DFT results

When SnMgK2Te4 [I-42m, tetragonal] is calculated with WC, the formation energy is -0.73 eV per atom. When AgPd5Se [P4/mmm, tetragonal] is calculated with DFT-PBEsol, the formation energy is -0.13 eV per atom. When CdHgZn2S4 [P-42m] is calculated with SG4, the formation energy is -0.53 eV per atom. We ran DFT (LDA) on ZnCuYMg [F-43m, cubic] and found that its formation energy is -0.28 eV per atom. When ordered Al0.25Ga0.75Se [C2, monoclinic] is calculated with r2SCAN+D4, the formation energy is -0.58 eV per atom. We ran SevenNet-0 (machine-learned potential) on Ti2IrAl3 [R-3m] and found that its formation energy is -0.69 eV per atom. When RbBiTe2 [R-3m] is calculated with DFT (r2SCAN), the formation energy is -0.73 eV per atom. We ran N12 on Ga5P4Sb [I-4m2] and found that its formation energy is -0.33 eV per atom. When ordered Ta0.5Nb0.5Au5 [C2/m, monoclinic] is calculated with OFR2, the formation energy is 0.04 eV per atom. When YInO3 [Pna21] is calculated with SCAN+rVV10 (remark: doubtful: it includes the strain energy of another functional's geometry), the formation energy is -2.93 eV per atom. We ran DFT-PBEsol on Ta2SrO6 [C2/m, monoclinic] and found that its formation energy is -3.04 eV per atom. When Rh2MgSrGe2 [P-3m1, trigonal] is calculated with DFT-PBEsol, the formation energy is -0.69 eV per atom.